Simulation summary

r2SCAN gives NbMoSiC₃ in P3m1 (P3m1 order with 36% unlike pairs) a ΔE_f of 0.13 eV/atom.

PBEsol gives Y₂CoFeCSi₂ in Cm a ΔE_f of -0.79 eV/atom.